* amorphous HfO$_{2}$ film surface with an areal OH density of 6.7/nm², reaction O-H* + MoO2Cl2 → O-MoO2Cl* + HCl at a full inhibitor layer of 3-hexyne (bound by hexyne + H* → C6H11*; 2.5 per nm²), less one molecule per cell,, supercell area of 1.19 nm²: rev-vdW-DF2//r2SCAN+rVV10 (remark: not checked against measurements; from a constrained structure, not a true saddle; one patch of a glass that a learned potential made) apparent activation energy relative to the separated reactants -0.79 eV, E$_{TS}$(inhibited) − E$_{TS}$(uninhibited), each at its best site 0.01 eV
* amorphous SiO$_{2}$ film surface with an areal OH density of 4.1/nm², reaction O-H* + Cu(dmap)2 → O-Cu(dmap)* + Hdmap (Cu(dmap)2 = bis(1-dimethylamino-2-propoxo)copper) at a full inhibitor layer of (dimethylamino)trimethylsilane (bound by SiMe3(NMe2) + H* → SiC3H9* + C2H7N; 2.8 per nm²), supercell area of 1.45 nm²: r2SCAN+rVV10 (remark: not checked against measurements; one patch of a glass that a learned potential made; the slab has a lower form) apparent activation energy relative to the separated reactants 1.23 eV, reaction energy to the adsorbed products, relative to the separated reactants 0.97 eV, ΔE$_{rxn}$ (separated reactants → separated products) 1.60 eV
* hydroxylated monoclinic ZrO2(-111), with 4.5 bridging OH per nm², reaction Zr(NMe2)4 → Zr(NMe2)3* + NMe2* (Zr(NMe2)4 = tetrakis(dimethylamido)zirconium) at a full inhibitor layer of acetylacetone (enol) (bound by Hacac + OH* → C5H7O2* + H2O; 3.0 per nm²), 1.33 nm² cell: rev-vdW-DF2//r2SCAN+rVV10 (remark: not checked against measurements; from a constrained structure, not a true saddle) apparent activation energy relative to the separated reactants 3.55 eV, activation barrier from the adsorbed state 4.11 eV, E$_{TS}$(inhibited) − E$_{TS}$(uninhibited), each at its best site 4.60 eV
* Ru(0001) (clean surface), reaction HfCl4 → HfCl3* + Cl* at a full inhibitor layer of acetone (bound by acetone → C3H5O* + ½ H2; 4.4 per nm²), less one molecule per cell,, supercell area of 1.57 nm²: rev-vdW-DF2//r2SCAN+rVV10 (remark: not checked against measurements; from a constrained structure, not a true saddle; the inhibitors move aside, over an unknown barrier) apparent activation energy relative to the separated reactants -1.17 eV, E$_{TS}$(inhibited) − E$_{TS}$(uninhibited), each at its best site 1.15 eV
* Cu(111) (clean surface), reaction [C6H6N]* + SiH2(NEt2)2 → NEt2* + [C6H6N]SiH2(NEt2) (SiH2(NEt2)2 = bis(diethylamino)silane) at a full inhibitor layer of aniline (bound by aniline → C6H6N* + ½ H2; 5.4 per nm²), supercell area of 1.48 nm²: optB88-vdW//r2SCAN+rVV10 (remark: not checked against measurements; a higher saddle may lie on the way; a surface atom is drawn up, over an unknown barrier; an unconfirmed saddle; the top may be a constrained point on the way into the layer) apparent activation energy relative to the separated reactants 1.66 eV, activation barrier from the adsorbed state 2.42 eV
* disordered RuO2 layer on Ru(0001), with 3.8 OH per nm² (a model of ruthenium's native oxide), reaction O-H* + HfCp2Cl2 → O-Hf(C5H5)2Cl* + HCl (HfCp2Cl2 = dichlorobis(cyclopentadienyl)hafnium), 1.57 nm² cell: rev-vdW-DF2//r2SCAN+rVV10 (remark: r2SCAN+rVV10 missed its lab check on barriers; a lower path may exist; its electronic state is in doubt; one patch of a glass that a learned potential made) apparent activation energy relative to the separated reactants -0.50 eV
* bare TiN(100), reaction [C4H9S]* + AlHMe2 → Me* + [C4H9S]AlHMe (AlHMe2 = hydridodimethylaluminium) at a full inhibitor layer of butanethiol (bound by BuSH → C4H9S* + ½ H2; 5.6 per nm²), less one molecule per cell,, 1.78 nm² cell: r2SCAN+rVV10 (remark: not checked against measurements; from a constrained structure, not a true saddle; other bonds change too; the products lie above the transition state; the reference layer relaxed to a lower form; the top may be a constrained point on the way into the layer) apparent activation energy relative to the separated reactants 0.17 eV
* W(110) with a (2×1) overlayer of 0.5 ML O in threefold hollow sites, reaction [C4H9S]* + Hf(NMe2)4 → NMe2* + [C4H9S]Hf(NMe2)3 (Hf(NMe2)4 = tetrakis(dimethylamido)hafnium) at a full inhibitor layer of butanethiol (bound by BuSH → C4H9S* + ½ H2; 5.3 per nm²), supercell area of 1.70 nm²: rev-vdW-DF2//r2SCAN+rVV10 (remark: not checked against measurements; an inhibitor lifts off the surface, over an unknown barrier; from a constrained structure, not a true saddle) apparent activation energy relative to the separated reactants 5.68 eV, activation barrier from the adsorbed state 6.19 eV